Within r²SCAN shifted to the HSE06 gap, YTh3O8 (C2/m) is found to have a direct absorption at 589 nm of 4.1 per μm.
CsAuBr2F (No. 139) was studied in r²SCAN shifted to the HSE06 gap + spin-orbit coupling, where its direct absorption at 589 nm equals 35 per μm.
Within r²SCAN shifted to the HSE06 gap, AuTiS$_2$ (P6$_3$/mmc) is found to have a direct absorption at 589 nm of 17 per μm.
Within r²SCAN shifted to the HSE06 gap, La2PuN4 (Pbam) is found to have a direct absorption at 589 nm of 17 per μm.
Cs2PdI6 (cesium palladium iodide) (No. 139) was studied in r²SCAN+rVV10 shifted to the HSE06 gap, where its direct absorption at 589 nm equals 30 per μm.
Within r²SCAN+U shifted to the HSE06 gap, KMn(PO$_4$)$_2$ (P$\bar{1}$) is found to have a direct absorption at 589 nm of 14 per μm.
Li$_2$TlReBr$_8$ (P$\bar{1}$) was studied in r²SCAN+rVV10 shifted to the HSE06 gap, where its direct absorption at 589 nm equals 11 per μm.
Within r²SCAN+U shifted to the HSE06 gap, monoclinic trirutile CrTa$_2$O$_6$ is found to have a direct absorption at 589 nm of 30 per μm.
Mn$_2$Ti$_2$O$_7$ (C2/m) was studied in r²SCAN+U shifted to the HSE06 gap, where its direct absorption at 589 nm equals 7.6 per μm.
K$_3$Bi$_3$TiS$_8$ (R$\bar{3}$m) was studied in r²SCAN+rVV10 shifted to the HSE06 gap, where its direct absorption at 589 nm equals 50 per μm.
Within r²SCAN+U shifted to the HSE06 gap, KCeBr3 (C2/m) is found to have a direct absorption at 589 nm of 6.6 per μm and an efficiency of an ideal solar cell 0.5 μm thick by direct absorption of 23.1 %.
WMoSe$_2$S$_2$ (P$\bar{3}$m1) was studied in r²SCAN+rVV10 shifted to the HSE06 gap, where its direct absorption at 589 nm equals 8.5 per μm and its efficiency of an ideal solar cell 0.5 μm thick by direct absorption equals 13.7 %.
C$_{22}$H$_{16}$N$_2$O$_2$ (P$\bar{1}$) was studied in r²SCAN+rVV10 shifted to the HSE06 gap, where its direct absorption at 589 nm equals 5.6 per μm.
CrAt$_2$ (C2/m) was studied in r²SCAN+rVV10 shifted to the HSE06 gap, where its direct absorption at 589 nm equals 3.4 per μm.
Sr$_3$SbAs$_2$ (P$\bar{6}$2m) was studied in r²SCAN+rVV10 shifted to the HSE06 gap, where its direct absorption at 589 nm equals 24 per μm.
C4H4CoN2O10V4 (P21/m) was studied in r²SCAN+rVV10 shifted to the HSE06 gap, where its direct absorption at 589 nm equals 23 per μm.
KNa3Ag2P2 (Pm) was studied in r²SCAN shifted to the HSE06 gap, where its direct absorption at 589 nm equals 24 per μm.
RbCuScBr$_6$ (P1) was studied in r²SCAN+rVV10 shifted to the HSE06 gap, where its direct absorption at 589 nm equals 8.0 per μm.
Within r²SCAN shifted to the HSE06 gap, AgCuZnF$_6$ (P$\bar{3}$1c) is found to have a direct absorption at 589 nm of 0.00 per μm and an efficiency of an ideal solar cell 0.5 μm thick by direct absorption of 26.5 %.
La2PdO2 (I4/mmm) was studied in r²SCAN shifted to the HSE06 gap, where its direct absorption at 589 nm equals 25 per μm.
AgSO$_4$ (silver(II) sulfate) (P$\bar{1}$) was studied in r²SCAN shifted to the HSE06 gap, where its direct absorption at 589 nm equals 16 per μm.
Within r²SCAN+rVV10 shifted to the HSE06 gap, RbAuPo2 (P4/mbm) is found to have a direct absorption at 589 nm of 46 per μm.
Within r²SCAN+rVV10 shifted to the HSE06 gap, Fr2US4 (francium uranium sulfide) (No. 139) is found to have a direct absorption at 589 nm of 16 per μm.
Ca$_2$BiMnO$_6$ (P2$_1$/m) was studied in r²SCAN+U shifted to the HSE06 gap, where its direct absorption at 589 nm equals 4.3 per μm.